Computed values

With HSE06, we obtain for a (100)-oriented surface of ordered SnS0.2Se0.8 in I4/mmm, tetragonal (4.2 Å thick) a VBM depth below vacuum of 5.19 eV. With HSE12, we obtain for a thin (100)-oriented layer of NiRb2Sb2 (approximately 7 Å thick, indexed in the ordered unit cell, with As on the outermost Sb sites) a VBM depth below vacuum of 2.63 eV. Calculations on a (100)-oriented surface of ordered Mg0.5Hg0.5S in Pna21, orthorhombic (7.1 Å thick) with vdW-DF2 yield a VBM depth below vacuum of 6.25 eV. When In2O3 (Ia-3) is measured, the ionisation energy is 8.15 eV. With r2SCAN, we obtain for a (0001)-oriented surface of corundum-type In2O3 in R-3c, rhombohedral (9.7 Å thick) a VBM depth below vacuum of 6.55 eV. With r2SCAN+SOC, we obtain for a (110)-oriented surface of ScSeS in C2/m, monoclinic (14.5 Å thick) a VBM depth below vacuum of 4.42 eV. Calculations on a (100)-oriented surface of La2MgSiO6 in I4/m, tetragonal (10.7 Å thick) with HSE06 yield a VBM depth below vacuum of 6.95 eV. With PBEsol, we obtain for the (010) surface of Ga2AlPAs2 in Imm2 (5.9 Å film) a VBM depth below vacuum of 5.40 eV. With r2SCAN+rVV10, we obtain for a (11-20)-oriented surface of CrCsTe2 in R-3m, rhombohedral (8.3 Å thick) a VBM depth below vacuum of 3.49 eV. Calculations on tellurium incorporated on the iodine sublattice (site 2 of 2) in a sheet of Bi2SSeI2 (1 out of 12) with HISS (remark: doubtful) yield a VBM depth below vacuum of 6.83 eV. With HSEsol, we obtain for a (11-20)-oriented surface of CuPt-ordered GaP0.5As0.5 (5.9 Å thick) a VBM depth below vacuum of 5.67 eV. With r2SCAN, we obtain for a (010)-oriented surface of AgNaN2O4 in Fdd2, orthorhombic (8.3 Å thick) a VBM depth below vacuum of 6.37 eV. With LDA, we obtain for a (010)-oriented surface of BiSc2SbO8 in Cmmm, orthorhombic (10.4 Å thick) a VBM depth below vacuum of 7.52 eV. With PBEsol, we obtain for a (001)-oriented surface of wolframite TaInO4 (7.8 Å thick) a VBM depth below vacuum of 6.63 eV. Calculations on a (100)-oriented surface of cristobalite-type GeO2 in P41212, tetragonal (12.5 Å thick) with PBEsol+D3(BJ) yield a VBM depth below vacuum of 7.80 eV. With PBEsol, we obtain for the (100) surface of Cd2SSe in Pmmn (3.9 Å film) a VBM depth below vacuum of 5.31 eV. Calculations on a (100)-oriented surface of ordered Cs0.5Rb0.5SbS2 in C2, monoclinic (19.7 Å thick) with HSE06 yield a VBM depth below vacuum of 4.99 eV. With r2SCAN, we obtain for the (11-20) surface of Ba2AuN in R-3m (10.0 Å film) a VBM depth below vacuum of 2.58 eV. Calculations on a (11-20)-oriented surface of ZnLi4N2 in R-3m, rhombohedral (9.0 Å thick) with PBEsol yield a VBM depth below vacuum of 3.94 eV. With PBEsol, we obtain for a 2D sheet of CdV2Br6 a VBM depth below vacuum of 4.53 eV. Calculations on a neutral chlorine-on-gold antisite in a sheet of AuAgCl4 (36 atoms per supercell) with r2SCAN yield a VBM depth below vacuum of 7.02 eV. With PBEsol, we obtain for a (100)-oriented surface of AgLi2AsS4 in I-42m, tetragonal (11.1 Å thick) a VBM depth below vacuum of 5.66 eV. With TM, we obtain for a 2D sheet of ordered Sn0.5Ge0.5SSe in Cm, monoclinic (2 ML) (remark: doubtful) a VBM depth below vacuum of 5.72 eV. Calculations on a 2D sheet of ordered YOBr0.5I0.5 in P4mm, tetragonal (layer number N = 1) with HSE06+D3 (remark: doubtful) yield a VBM depth below vacuum of 6.80 eV. With PBEsol, we obtain for a (010)-oriented surface of Rb5H3Cl2 in C2/m, monoclinic (6.5 Å thick) (remark: doubtful: the cells may differ in a second way, such as a distortion that only some of them made, so their differences needn't come from the stated change) a VBM depth below vacuum of 3.43 eV.